Calculated properties

Formula  System  Method  Remark  Fermi level position above the InP VBM where the stable charge state changes between +1 and 0 [eV]
In-site P near the Al2O3/InP(001) interface with indium-terminated InP  interface 1 (Al2O3 on the upper cation-terminated (001) face of InP), 3.0 Å into InP, bonded to 4 P  TASK  one site in one model; a metastable level in HSE06; includes a wider rearrangement of the stack; not converged with the cell's size; the same calculation in HSE06 missed its lab check  0.32